Relaxed structures from a DFT study of Sn at the Σ9 (114)[1-10] symmetric tilt grain boundary in fcc Rh

They can include metastable forms and reference structures, such as a clean host or a free molecule. Learned potentials proposed many of the starting structures, and made any amorphous part.

A slab (215 Rh and 1 Sn atoms, net moment 4.9 μB), relaxed in r2SCAN with the first 32 atoms held:
216
Lattice="10.7498 0 0 5.3749 11.4019 0 0 0 37.09" pbc="T T F"
Rh 3.36 7.096 17.914
Rh 6.048 7.096 17.914
Rh 8.735 7.096 17.914
Rh 11.423 7.096 17.914
Rh 2.017 0.627 18.522
Rh 4.704 0.627 18.522
Rh 7.391 0.627 18.522
Rh 10.079 0.627 18.522
Rh 4.704 5.004 19.015
Rh 7.391 5.004 19.015
Rh 10.079 5.004 19.015
Rh 12.767 5.004 19.015
Rh 4.704 8.548 19.587
Rh 7.391 8.548 19.587
Rh 10.079 8.548 19.587
Rh 12.767 8.548 19.587
Rh 3.36 2.859 19.709
Rh 6.048 2.859 19.709
Rh 8.735 2.859 19.709
Rh 11.423 2.859 19.709
Rh 6.048 10.693 20.263
Rh 8.735 10.693 20.263
Rh 11.423 10.693 20.263
Rh 14.11 10.693 20.263
Rh 3.36 6.315 20.772
Rh 6.048 6.315 20.772
Rh 8.735 6.315 20.772
Rh 11.423 6.315 20.772
Rh 2.017 1.376 21.355
Rh 4.704 1.376 21.355
Rh 7.391 1.376 21.355
Rh 10.079 1.376 21.355
Rh 6.044 5.939 6.493
Rh 8.74 5.939 6.493
Rh 3.359 5.959 6.493
Rh 11.425 5.959 6.493
Rh 6.047 3.246 7.378
Rh 8.737 3.246 7.378
Rh 3.379 3.285 7.378
Rh 11.405 3.285 7.378
Sn 2.018 0.762 7.72
Rh 4.701 7.884 7.694
Rh 7.391 7.866 7.691
Rh 10.081 7.884 7.694
Rh 12.766 7.896 7.693
Rh 4.783 0.871 7.916
Rh 7.392 0.894 7.95
Rh 10.003 0.869 7.917
Rh 4.699 5.328 8.582
Rh 7.392 5.33 8.581
Rh 10.086 5.328 8.582
Rh 12.767 5.313 8.579
Rh 6.032 9.914 8.895
Rh 8.752 9.914 8.895
Rh 11.42 9.927 8.889
Rh 14.114 9.926 8.889
Rh 2.017 2.841 9.574
Rh 4.707 2.841 9.567
Rh 10.077 2.841 9.567
Rh 7.392 2.861 9.577
Rh 6.049 7.317 9.898
Rh 8.736 7.317 9.898
Rh 11.424 7.323 9.893
Rh 14.11 7.323 9.894
Rh 2.017 0.337 10.436
Rh 4.707 0.315 10.41
Rh 7.392 0.309 10.422
Rh 10.076 0.314 10.41
Rh 3.364 4.787 10.814
Rh 6.047 4.772 10.808
Rh 8.737 4.773 10.809
Rh 11.42 4.787 10.814
Rh 4.709 9.211 11.22
Rh 7.393 9.221 11.206
Rh 10.076 9.211 11.22
Rh 12.767 9.21 11.217
Rh 3.353 2.221 11.747
Rh 11.431 2.221 11.747
Rh 6.046 2.224 11.752
Rh 8.738 2.224 11.753
Rh 4.703 6.685 12.117
Rh 7.392 6.684 12.116
Rh 10.081 6.685 12.117
Rh 12.767 6.692 12.117
Rh 11.424 11.081 12.632
Rh 14.109 11.081 12.632
Rh 6.041 11.069 12.651
Rh 8.742 11.07 12.651
Rh 2.017 4.149 13.04
Rh 4.704 4.148 13.041
Rh 7.392 4.149 13.04
Rh 10.08 4.148 13.041
Rh 6.048 8.585 13.501
Rh 8.737 8.585 13.501
Rh 11.425 8.591 13.505
Rh 14.11 8.591 13.504
Rh 2.017 1.557 13.975
Rh 4.705 1.56 13.974
Rh 7.392 1.56 13.973
Rh 10.078 1.56 13.975
Rh 3.36 6.08 14.351
Rh 6.048 6.081 14.353
Rh 8.735 6.081 14.352
Rh 11.423 6.08 14.351
Rh 7.392 10.458 14.946
Rh 10.079 10.46 14.938
Rh 12.767 10.46 14.938
Rh 15.455 10.46 14.939
Rh 3.361 3.476 15.217
Rh 6.048 3.476 15.218
Rh 8.735 3.476 15.218
Rh 11.422 3.476 15.216
Rh 4.703 7.988 15.783
Rh 7.391 7.986 15.78
Rh 10.079 7.988 15.783
Rh 12.766 7.988 15.785
Rh 0.673 0.943 16.234
Rh 3.361 0.944 16.234
Rh 6.048 0.943 16.233
Rh 8.736 0.943 16.233
Rh 4.704 5.369 16.479
Rh 7.391 5.367 16.479
Rh 10.079 5.369 16.479
Rh 12.766 5.368 16.479
Rh 2.017 2.935 17.414
Rh 4.704 2.934 17.415
Rh 7.391 2.934 17.415
Rh 10.08 2.935 17.415
Rh 6.047 9.836 17.383
Rh 8.734 9.837 17.383
Rh 11.421 9.84 17.378
Rh 14.11 9.84 17.378
Rh 2.016 4.139 21.919
Rh 4.703 4.139 21.918
Rh 7.391 4.139 21.917
Rh 10.078 4.139 21.918
Rh 6.048 8.628 21.876
Rh 8.735 8.628 21.875
Rh 11.423 8.628 21.875
Rh 14.11 8.628 21.876
Rh 6.047 11.062 22.809
Rh 8.735 11.062 22.809
Rh 11.422 11.062 22.809
Rh 14.109 11.062 22.809
Rh 4.704 6.648 23.067
Rh 7.391 6.648 23.067
Rh 10.079 6.648 23.067
Rh 12.766 6.648 23.067
Rh 3.36 2.279 23.474
Rh 6.047 2.279 23.474
Rh 8.735 2.279 23.473
Rh 11.422 2.279 23.473
Rh 4.704 9.17 24.077
Rh 7.391 9.169 24.077
Rh 10.079 9.169 24.077
Rh 12.766 9.169 24.077
Rh 3.361 4.753 24.35
Rh 6.048 4.753 24.35
Rh 8.735 4.753 24.35
Rh 11.423 4.753 24.35
Rh 2.016 0.363 24.935
Rh 4.704 0.363 24.935
Rh 7.391 0.363 24.935
Rh 10.079 0.363 24.935
Rh 6.048 7.27 25.341
Rh 8.735 7.27 25.341
Rh 11.422 7.27 25.341
Rh 14.11 7.27 25.341
Rh 2.016 2.875 25.753
Rh 4.704 2.875 25.753
Rh 7.391 2.875 25.753
Rh 10.079 2.875 25.753
Rh 6.047 9.843 26.273
Rh 8.735 9.843 26.273
Rh 11.422 9.843 26.273
Rh 14.11 9.843 26.273
Rh 4.704 5.375 26.63
Rh 7.391 5.375 26.63
Rh 10.078 5.375 26.63
Rh 12.766 5.375 26.63
Rh 0.673 0.959 27.148
Rh 3.36 0.959 27.148
Rh 6.048 0.959 27.148
Rh 8.735 0.959 27.148
Rh 4.703 7.888 27.569
Rh 7.39 7.888 27.569
Rh 10.078 7.888 27.569
Rh 12.765 7.888 27.569
Rh 3.36 3.464 27.984
Rh 6.047 3.464 27.984
Rh 8.735 3.464 27.984
Rh 11.422 3.464 27.984
Rh 7.392 10.46 28.474
Rh 10.079 10.46 28.474
Rh 12.767 10.46 28.474
Rh 15.454 10.46 28.474
Rh 3.36 6.038 28.925
Rh 6.048 6.038 28.925
Rh 8.735 6.038 28.925
Rh 11.423 6.038 28.925
Rh 2.017 1.624 29.428
Rh 4.705 1.624 29.428
Rh 7.392 1.624 29.428
Rh 10.079 1.624 29.428
Rh 6.048 8.568 29.725
Rh 8.736 8.568 29.725
Rh 11.423 8.568 29.725
Rh 14.11 8.568 29.725
Rh 2.016 4.142 30.102
Rh 4.704 4.142 30.102
Rh 7.391 4.142 30.102
Rh 10.079 4.142 30.102
Rh 6.048 11.108 30.59
Rh 8.735 11.108 30.59
Rh 11.423 11.108 30.59
Rh 14.11 11.108 30.59

A slab (215 Rh and 1 Sn atoms, net moment 4.2 μB), relaxed in r2SCAN with the first 32 atoms held:
216
Lattice="10.7498 0 0 5.3749 11.4019 0 0 0 37.09" pbc="T T F"
Rh 3.36 7.096 17.914
Rh 6.048 7.096 17.914
Rh 8.735 7.096 17.914
Rh 11.423 7.096 17.914
Rh 2.017 0.627 18.522
Rh 4.704 0.627 18.522
Rh 7.391 0.627 18.522
Rh 10.079 0.627 18.522
Rh 4.704 5.004 19.015
Rh 7.391 5.004 19.015
Rh 10.079 5.004 19.015
Rh 12.767 5.004 19.015
Rh 4.704 8.548 19.587
Rh 7.391 8.548 19.587
Rh 10.079 8.548 19.587
Rh 12.767 8.548 19.587
Rh 3.36 2.859 19.709
Rh 6.048 2.859 19.709
Rh 8.735 2.859 19.709
Rh 11.423 2.859 19.709
Rh 6.048 10.693 20.263
Rh 8.735 10.693 20.263
Rh 11.423 10.693 20.263
Rh 14.11 10.693 20.263
Rh 3.36 6.315 20.772
Rh 6.048 6.315 20.772
Rh 8.735 6.315 20.772
Rh 11.423 6.315 20.772
Rh 2.017 1.376 21.355
Rh 4.704 1.376 21.355
Rh 7.391 1.376 21.355
Rh 10.079 1.376 21.355
Rh 3.361 5.946 6.498
Rh 6.048 5.946 6.498
Rh 8.736 5.946 6.498
Rh 11.423 5.946 6.498
Rh 3.361 3.239 7.383
Rh 6.049 3.239 7.383
Rh 8.736 3.239 7.383
Rh 11.423 3.239 7.383
Rh 4.704 7.884 7.695
Rh 7.392 7.884 7.696
Rh 10.079 7.884 7.696
Rh 12.766 7.884 7.696
Rh 2.02 0.886 7.955
Rh 4.708 0.886 7.955
Rh 7.395 0.886 7.955
Rh 10.083 0.886 7.955
Rh 4.705 5.326 8.582
Rh 7.392 5.326 8.582
Rh 10.08 5.326 8.582
Rh 12.767 5.326 8.582
Rh 6.049 9.922 8.886
Rh 8.736 9.922 8.886
Rh 11.424 9.922 8.886
Rh 14.111 9.922 8.886
Rh 2.017 2.854 9.573
Rh 4.705 2.854 9.573
Rh 7.392 2.854 9.573
Rh 10.08 2.854 9.573
Rh 6.049 7.318 9.898
Rh 8.736 7.318 9.897
Rh 11.424 7.318 9.897
Rh 14.111 7.318 9.897
Rh 2.017 0.31 10.415
Rh 4.704 0.31 10.415
Rh 7.392 0.31 10.415
Rh 10.079 0.31 10.415
Rh 3.361 4.776 10.811
Rh 6.048 4.776 10.811
Rh 8.736 4.776 10.811
Rh 11.423 4.776 10.811
Rh 4.705 9.211 11.216
Rh 7.393 9.211 11.216
Rh 10.08 9.211 11.216
Rh 12.767 9.211 11.216
Rh 3.361 2.222 11.752
Rh 6.048 2.222 11.752
Rh 8.736 2.222 11.752
Rh 11.423 2.222 11.752
Rh 4.705 6.691 12.119
Rh 7.392 6.691 12.119
Rh 10.079 6.691 12.119
Rh 12.767 6.691 12.119
Rh 6.048 11.08 12.632
Rh 8.736 11.081 12.632
Rh 11.423 11.081 12.632
Rh 14.11 11.081 12.632
Rh 2.017 4.149 13.04
Rh 4.705 4.149 13.04
Rh 7.392 4.149 13.04
Rh 10.08 4.149 13.04
Rh 6.048 8.592 13.503
Rh 8.736 8.592 13.503
Rh 11.423 8.592 13.503
Rh 14.111 8.592 13.503
Rh 2.017 1.558 13.975
Rh 4.704 1.558 13.975
Rh 7.392 1.558 13.975
Rh 10.079 1.558 13.975
Rh 3.36 6.081 14.351
Rh 6.048 6.081 14.351
Rh 8.735 6.081 14.351
Rh 11.422 6.08 14.351
Rh 7.392 10.46 14.943
Rh 10.08 10.46 14.944
Rh 12.767 10.46 14.944
Rh 15.455 10.46 14.943
Rh 3.361 3.476 15.217
Rh 6.048 3.476 15.217
Rh 8.736 3.476 15.217
Rh 11.423 3.476 15.217
Rh 4.704 7.988 15.782
Rh 7.391 7.988 15.782
Rh 10.079 7.988 15.782
Rh 12.766 7.988 15.782
Rh 0.673 0.943 16.233
Rh 3.361 0.943 16.233
Rh 6.048 0.944 16.233
Rh 8.735 0.943 16.234
Rh 4.704 5.368 16.478
Rh 7.391 5.368 16.478
Rh 10.079 5.369 16.479
Rh 12.766 5.368 16.479
Rh 2.017 2.934 17.414
Rh 4.704 2.935 17.415
Rh 7.392 2.935 17.415
Rh 10.079 2.934 17.415
Rh 6.047 9.836 17.38
Rh 8.734 9.837 17.38
Rh 11.422 9.837 17.38
Rh 14.11 9.837 17.38
Rh 2.016 4.139 21.916
Rh 4.704 4.138 21.915
Rh 7.391 4.138 21.918
Rh 10.078 4.139 21.916
Rh 6.047 8.628 21.884
Rh 8.733 8.629 21.877
Rh 11.423 8.629 21.877
Rh 14.112 8.629 21.877
Rh 6.048 11.062 22.808
Rh 8.735 11.061 22.808
Rh 11.422 11.061 22.807
Rh 14.11 11.061 22.807
Rh 4.702 6.648 23.065
Rh 7.393 6.648 23.066
Rh 10.081 6.649 23.069
Rh 12.764 6.649 23.069
Rh 3.36 2.276 23.474
Rh 6.048 2.278 23.473
Rh 8.735 2.275 23.474
Rh 11.423 2.279 23.473
Rh 4.699 9.172 24.083
Rh 7.396 9.172 24.083
Rh 10.082 9.17 24.079
Rh 12.763 9.17 24.079
Rh 8.734 4.75 24.341
Rh 3.362 4.75 24.342
Rh 6.048 4.753 24.347
Rh 11.423 4.754 24.348
Rh 2.015 0.368 24.935
Rh 4.705 0.362 24.934
Rh 7.391 0.361 24.935
Rh 10.08 0.367 24.935
Rh 6.048 7.27 25.339
Rh 8.739 7.266 25.341
Rh 14.106 7.266 25.341
Rh 11.423 7.273 25.354
Rh 2.014 2.87 25.751
Rh 4.704 2.873 25.753
Rh 7.392 2.873 25.754
Rh 10.081 2.87 25.751
Rh 6.048 9.839 26.266
Rh 8.728 9.841 26.259
Rh 14.116 9.84 26.26
Rh 11.422 9.851 26.284
Rh 4.705 5.375 26.622
Rh 7.39 5.375 26.622
Rh 10.075 5.365 26.624
Rh 12.77 5.365 26.624
Rh 0.673 0.955 27.157
Rh 3.365 0.952 27.152
Rh 6.048 0.952 27.157
Rh 8.73 0.953 27.151
Rh 4.702 7.892 27.564
Rh 7.393 7.892 27.564
Rh 10.081 7.895 27.575
Rh 12.762 7.895 27.575
Rh 3.356 3.474 27.976
Rh 6.047 3.463 27.99
Rh 8.74 3.474 27.977
Rh 11.423 3.467 27.985
Rh 7.401 10.458 28.47
Rh 10.08 10.457 28.506
Rh 12.765 10.457 28.506
Rh 15.444 10.458 28.47
Rh 3.359 6.043 28.92
Rh 6.048 6.038 28.91
Rh 8.737 6.042 28.918
Rh 11.423 6.014 28.91
Rh 2.028 1.626 29.422
Rh 4.705 1.637 29.4
Rh 7.393 1.637 29.399
Rh 10.069 1.625 29.423
Rh 11.423 8.52 29.736
Rh 6.048 8.571 29.719
Rh 8.72 8.555 29.721
Rh 14.126 8.556 29.721
Rh 2.023 4.141 30.101
Rh 10.073 4.141 30.102
Rh 4.706 4.16 30.105
Rh 7.39 4.159 30.106
Rh 6.048 11.116 30.586
Rh 8.687 11.107 30.622
Rh 14.159 11.107 30.622
Sn 11.422 11.098 30.882

A slab (215 Rh and 1 Sn atoms, net moment 4.2 μB), relaxed in r2SCAN with the first 32 atoms held:
216
Lattice="10.7498 0 0 5.3749 11.4019 0 0 0 37.09" pbc="T T F"
Rh 3.36 7.096 17.914
Rh 6.048 7.096 17.914
Rh 8.735 7.096 17.914
Rh 11.423 7.096 17.914
Rh 2.017 0.627 18.522
Rh 4.704 0.627 18.522
Rh 7.391 0.627 18.522
Rh 10.079 0.627 18.522
Rh 4.704 5.004 19.015
Rh 7.391 5.004 19.015
Rh 10.079 5.004 19.015
Rh 12.767 5.004 19.015
Rh 4.704 8.548 19.587
Rh 7.391 8.548 19.587
Rh 10.079 8.548 19.587
Rh 12.767 8.548 19.587
Rh 3.36 2.859 19.709
Rh 6.048 2.859 19.709
Rh 8.735 2.859 19.709
Rh 11.423 2.859 19.709
Rh 6.048 10.693 20.263
Rh 8.735 10.693 20.263
Rh 11.423 10.693 20.263
Rh 14.11 10.693 20.263
Rh 3.36 6.315 20.772
Rh 6.048 6.315 20.772
Rh 8.735 6.315 20.772
Rh 11.423 6.315 20.772
Rh 2.017 1.376 21.355
Rh 4.704 1.376 21.355
Rh 7.391 1.376 21.355
Rh 10.079 1.376 21.355
Rh 3.361 5.944 6.499
Rh 6.048 5.944 6.499
Rh 8.736 5.944 6.499
Rh 11.423 5.944 6.499
Rh 3.361 3.241 7.383
Rh 6.048 3.241 7.383
Rh 8.736 3.241 7.383
Rh 11.423 3.241 7.383
Rh 4.704 7.883 7.695
Rh 7.392 7.883 7.695
Rh 10.079 7.883 7.695
Rh 12.766 7.883 7.695
Rh 2.018 0.888 7.954
Rh 4.706 0.888 7.954
Rh 7.393 0.887 7.954
Rh 10.081 0.888 7.954
Rh 4.705 5.326 8.583
Rh 7.392 5.326 8.583
Rh 10.08 5.326 8.583
Rh 12.767 5.326 8.583
Rh 6.049 9.921 8.886
Rh 8.736 9.921 8.886
Rh 11.423 9.921 8.886
Rh 14.111 9.921 8.886
Rh 2.017 2.855 9.573
Rh 4.705 2.855 9.573
Rh 7.392 2.854 9.573
Rh 10.08 2.855 9.573
Rh 6.049 7.318 9.898
Rh 8.736 7.318 9.898
Rh 11.424 7.318 9.898
Rh 14.111 7.318 9.898
Rh 2.017 0.31 10.414
Rh 4.705 0.31 10.414
Rh 7.392 0.31 10.415
Rh 10.079 0.31 10.414
Rh 3.361 4.776 10.811
Rh 6.048 4.776 10.811
Rh 8.736 4.776 10.812
Rh 11.423 4.776 10.812
Rh 4.705 9.212 11.216
Rh 7.393 9.212 11.216
Rh 10.08 9.212 11.216
Rh 12.767 9.211 11.216
Rh 3.361 2.222 11.752
Rh 6.048 2.222 11.753
Rh 8.736 2.222 11.753
Rh 11.423 2.222 11.752
Rh 4.705 6.691 12.119
Rh 7.392 6.691 12.119
Rh 10.079 6.691 12.119
Rh 12.767 6.691 12.119
Rh 6.048 11.081 12.632
Rh 8.736 11.081 12.632
Rh 11.423 11.081 12.632
Rh 14.11 11.081 12.632
Rh 2.017 4.149 13.04
Rh 4.705 4.149 13.041
Rh 7.392 4.149 13.041
Rh 10.08 4.149 13.041
Rh 6.048 8.592 13.503
Rh 8.736 8.592 13.503
Rh 11.423 8.592 13.503
Rh 14.111 8.592 13.503
Rh 2.017 1.558 13.975
Rh 4.704 1.558 13.975
Rh 7.392 1.558 13.975
Rh 10.079 1.558 13.975
Rh 3.36 6.081 14.351
Rh 6.048 6.081 14.351
Rh 8.735 6.081 14.351
Rh 11.422 6.081 14.351
Rh 7.393 10.46 14.944
Rh 10.08 10.46 14.943
Rh 12.767 10.46 14.944
Rh 15.455 10.46 14.943
Rh 3.361 3.476 15.217
Rh 6.048 3.476 15.217
Rh 8.736 3.476 15.217
Rh 11.423 3.476 15.217
Rh 4.704 7.988 15.782
Rh 7.391 7.988 15.782
Rh 10.079 7.988 15.782
Rh 12.766 7.988 15.782
Rh 0.673 0.943 16.234
Rh 3.361 0.943 16.233
Rh 6.048 0.943 16.234
Rh 8.736 0.943 16.234
Rh 4.704 5.369 16.478
Rh 7.391 5.369 16.478
Rh 10.079 5.368 16.478
Rh 12.766 5.368 16.479
Rh 2.017 2.934 17.414
Rh 4.705 2.935 17.415
Rh 7.392 2.934 17.414
Rh 10.079 2.935 17.415
Rh 6.047 9.837 17.382
Rh 8.735 9.837 17.382
Rh 11.422 9.836 17.38
Rh 14.109 9.836 17.379
Rh 2.016 4.137 21.914
Rh 4.704 4.136 21.917
Rh 7.391 4.139 21.911
Rh 10.078 4.136 21.918
Rh 6.048 8.629 21.876
Rh 8.734 8.629 21.876
Rh 11.422 8.629 21.875
Rh 14.11 8.628 21.876
Rh 6.049 11.063 22.809
Rh 8.733 11.062 22.81
Rh 11.417 11.064 22.812
Rh 14.114 11.064 22.812
Rh 4.704 6.645 23.063
Rh 7.391 6.649 23.067
Rh 10.079 6.645 23.063
Rh 12.766 6.645 23.065
Rh 3.36 2.278 23.476
Rh 6.049 2.281 23.476
Rh 8.734 2.281 23.476
Rh 11.422 2.278 23.476
Rh 4.707 9.166 24.076
Rh 7.391 9.173 24.081
Rh 10.075 9.166 24.076
Rh 12.766 9.168 24.075
Rh 11.423 4.75 24.35
Rh 6.049 4.751 24.346
Rh 8.734 4.751 24.345
Rh 3.36 4.75 24.351
Rh 2.017 0.366 24.941
Rh 4.71 0.363 24.928
Rh 7.392 0.362 24.934
Rh 10.073 0.363 24.928
Rh 6.047 7.263 25.338
Rh 8.736 7.263 25.338
Rh 11.421 7.269 25.333
Rh 14.111 7.269 25.333
Rh 2.016 2.875 25.769
Rh 4.703 2.873 25.758
Rh 7.391 2.87 25.76
Rh 10.079 2.873 25.758
Rh 6.05 9.849 26.274
Rh 8.732 9.848 26.275
Rh 11.422 9.846 26.269
Rh 14.111 9.846 26.269
Rh 4.707 5.371 26.625
Rh 7.392 5.37 26.629
Rh 10.075 5.371 26.625
Rh 12.766 5.38 26.626
Rh 6.04 0.956 27.145
Rh 8.743 0.956 27.145
Rh 0.685 0.964 27.162
Rh 3.348 0.964 27.161
Rh 4.707 7.897 27.551
Rh 7.391 7.883 27.564
Rh 10.074 7.897 27.551
Rh 12.766 7.893 27.556
Rh 3.364 3.477 27.995
Rh 6.046 3.454 27.992
Rh 8.737 3.454 27.992
Rh 11.418 3.477 27.995
Rh 7.392 10.465 28.499
Rh 10.069 10.462 28.475
Rh 12.767 10.461 28.465
Rh 15.464 10.462 28.475
Rh 6.048 6.032 28.917
Rh 8.735 6.032 28.918
Rh 3.374 6.06 28.895
Rh 11.409 6.06 28.896
Rh 4.727 1.597 29.429
Rh 7.392 1.613 29.442
Rh 10.057 1.597 29.429
Rh 6.048 8.534 29.717
Rh 8.736 8.535 29.718
Rh 11.423 8.569 29.713
Rh 14.11 8.569 29.712
Sn 2.017 1.676 29.809
Rh 7.392 4.144 30.098
Rh 4.701 4.16 30.107
Rh 10.082 4.16 30.108
Rh 2.017 4.27 30.148
Rh 11.435 11.085 30.599
Rh 14.097 11.085 30.599
Rh 5.996 10.978 30.67
Rh 8.787 10.978 30.67

A slab (216 Rh and 1 Sn atoms, net moment 4.2 μB), relaxed in r2SCAN with the first 32 atoms held:
217
Lattice="10.7498 0 0 5.3749 11.4019 0 0 0 37.09" pbc="T T F"
Rh 3.36 7.096 17.914
Rh 6.048 7.096 17.914
Rh 8.735 7.096 17.914
Rh 11.423 7.096 17.914
Rh 2.017 0.627 18.522
Rh 4.704 0.627 18.522
Rh 7.391 0.627 18.522
Rh 10.079 0.627 18.522
Rh 4.704 5.004 19.015
Rh 7.391 5.004 19.015
Rh 10.079 5.004 19.015
Rh 12.767 5.004 19.015
Rh 4.704 8.548 19.587
Rh 7.391 8.548 19.587
Rh 10.079 8.548 19.587
Rh 12.767 8.548 19.587
Rh 3.36 2.859 19.709
Rh 6.048 2.859 19.709
Rh 8.735 2.859 19.709
Rh 11.423 2.859 19.709
Rh 6.048 10.693 20.263
Rh 8.735 10.693 20.263
Rh 11.423 10.693 20.263
Rh 14.11 10.693 20.263
Rh 3.36 6.315 20.772
Rh 6.048 6.315 20.772
Rh 8.735 6.315 20.772
Rh 11.423 6.315 20.772
Rh 2.017 1.376 21.355
Rh 4.704 1.376 21.355
Rh 7.391 1.376 21.355
Rh 10.079 1.376 21.355
Rh 3.361 5.947 6.498
Rh 6.048 5.947 6.498
Rh 8.736 5.947 6.498
Rh 11.423 5.947 6.498
Rh 3.361 3.238 7.383
Rh 6.048 3.238 7.383
Rh 8.735 3.238 7.383
Rh 11.423 3.238 7.383
Rh 4.704 7.885 7.695
Rh 7.391 7.885 7.695
Rh 10.079 7.885 7.695
Rh 12.766 7.885 7.695
Rh 2.017 0.884 7.955
Rh 4.705 0.884 7.955
Rh 7.392 0.884 7.955
Rh 10.079 0.884 7.955
Rh 4.705 5.326 8.581
Rh 7.392 5.326 8.581
Rh 10.08 5.326 8.581
Rh 12.767 5.326 8.581
Rh 6.048 9.923 8.885
Rh 8.736 9.923 8.885
Rh 11.423 9.923 8.885
Rh 14.111 9.923 8.885
Rh 2.017 2.854 9.573
Rh 4.705 2.854 9.573
Rh 7.392 2.854 9.573
Rh 10.079 2.854 9.573
Rh 6.049 7.318 9.897
Rh 8.736 7.318 9.897
Rh 11.424 7.318 9.897
Rh 14.111 7.318 9.897
Rh 2.017 0.31 10.415
Rh 4.704 0.31 10.415
Rh 7.392 0.31 10.415
Rh 10.079 0.31 10.415
Rh 3.361 4.776 10.81
Rh 6.048 4.776 10.81
Rh 8.736 4.776 10.81
Rh 11.423 4.776 10.81
Rh 4.705 9.211 11.216
Rh 7.393 9.211 11.216
Rh 10.08 9.211 11.216
Rh 12.767 9.211 11.216
Rh 3.361 2.223 11.752
Rh 6.048 2.223 11.752
Rh 8.736 2.223 11.752
Rh 11.423 2.223 11.752
Rh 4.704 6.691 12.119
Rh 7.392 6.691 12.119
Rh 10.079 6.691 12.119
Rh 12.767 6.691 12.119
Rh 6.048 11.081 12.632
Rh 8.736 11.081 12.632
Rh 11.423 11.08 12.632
Rh 14.11 11.081 12.632
Rh 2.017 4.149 13.04
Rh 4.705 4.149 13.04
Rh 7.392 4.149 13.04
Rh 10.079 4.149 13.04
Rh 6.048 8.592 13.502
Rh 8.736 8.592 13.502
Rh 11.423 8.592 13.503
Rh 14.111 8.592 13.503
Rh 2.017 1.558 13.975
Rh 4.704 1.558 13.975
Rh 7.392 1.558 13.975
Rh 10.079 1.558 13.975
Rh 3.36 6.081 14.351
Rh 6.048 6.081 14.351
Rh 8.735 6.081 14.351
Rh 11.422 6.081 14.351
Rh 7.393 10.46 14.943
Rh 10.08 10.46 14.944
Rh 12.767 10.46 14.943
Rh 15.455 10.46 14.943
Rh 3.361 3.476 15.217
Rh 6.048 3.476 15.217
Rh 8.736 3.476 15.217
Rh 11.423 3.476 15.217
Rh 4.704 7.989 15.782
Rh 7.391 7.988 15.782
Rh 10.079 7.989 15.782
Rh 12.766 7.989 15.782
Rh 0.673 0.943 16.234
Rh 3.361 0.943 16.233
Rh 6.048 0.943 16.233
Rh 8.736 0.943 16.233
Rh 4.704 5.369 16.478
Rh 7.391 5.368 16.478
Rh 10.079 5.369 16.478
Rh 12.766 5.368 16.478
Rh 2.017 2.935 17.415
Rh 4.705 2.934 17.415
Rh 7.392 2.934 17.414
Rh 10.079 2.934 17.414
Rh 6.047 9.836 17.381
Rh 8.735 9.837 17.381
Rh 11.422 9.837 17.382
Rh 14.11 9.837 17.382
Rh 2.015 4.14 21.923
Rh 4.702 4.135 21.912
Rh 7.39 4.141 21.926
Rh 10.079 4.136 21.912
Rh 6.047 8.629 21.876
Rh 8.736 8.63 21.876
Rh 11.423 8.629 21.876
Rh 14.109 8.629 21.876
Rh 6.047 11.062 22.809
Rh 8.735 11.062 22.809
Rh 11.422 11.061 22.809
Rh 14.109 11.061 22.809
Rh 4.702 6.65 23.067
Rh 12.766 6.649 23.068
Rh 7.391 6.653 23.065
Rh 10.08 6.65 23.067
Rh 3.357 2.278 23.476
Rh 6.045 2.273 23.474
Rh 8.737 2.273 23.474
Rh 11.425 2.278 23.476
Rh 4.703 9.169 24.079
Rh 7.391 9.173 24.078
Rh 10.079 9.169 24.079
Rh 12.766 9.169 24.079
Rh 3.361 4.752 24.346
Rh 6.051 4.751 24.336
Rh 8.731 4.751 24.337
Rh 11.422 4.752 24.346
Rh 2.016 0.367 24.933
Rh 4.705 0.36 24.936
Rh 7.391 0.358 24.937
Rh 10.078 0.359 24.936
Rh 6.049 7.272 25.339
Rh 8.733 7.272 25.339
Rh 11.424 7.27 25.346
Rh 14.108 7.27 25.346
Rh 4.708 2.872 25.748
Rh 7.391 2.872 25.75
Rh 10.074 2.872 25.748
Rh 2.017 2.877 25.764
Rh 6.047 9.841 26.274
Rh 8.734 9.841 26.274
Rh 11.422 9.839 26.282
Rh 14.109 9.84 26.282
Rh 4.715 5.367 26.602
Rh 7.391 5.373 26.621
Rh 10.067 5.367 26.602
Rh 12.766 5.375 26.628
Rh 0.675 0.966 27.145
Rh 3.358 0.966 27.145
Rh 6.047 0.958 27.147
Rh 8.736 0.958 27.147
Rh 4.697 7.888 27.577
Rh 7.39 7.887 27.574
Rh 10.083 7.888 27.577
Rh 12.765 7.89 27.581
Rh 3.356 3.474 27.999
Rh 6.042 3.465 27.983
Rh 8.739 3.465 27.983
Rh 11.425 3.473 27.999
Rh 7.391 10.459 28.475
Rh 10.072 10.473 28.474
Rh 12.766 10.454 28.49
Rh 15.461 10.473 28.474
Rh 3.398 6.019 28.901
Rh 6.055 6.033 28.918
Rh 8.727 6.032 28.918
Rh 11.384 6.019 28.902
Rh 2.017 1.619 29.421
Rh 4.703 1.625 29.425
Rh 7.392 1.619 29.424
Rh 10.08 1.625 29.425
Rh 6.053 8.572 29.729
Rh 8.73 8.571 29.729
Rh 11.406 8.573 29.768
Rh 14.127 8.573 29.767
Rh 4.729 4.13 30.117
Rh 7.391 4.133 30.1
Rh 10.053 4.13 30.117
Rh 2.016 4.137 30.163
Rh 6.046 11.11 30.593
Rh 8.737 11.11 30.593
Rh 11.417 11.125 30.599
Rh 14.115 11.125 30.599
Sn 12.768 6.68 31.14
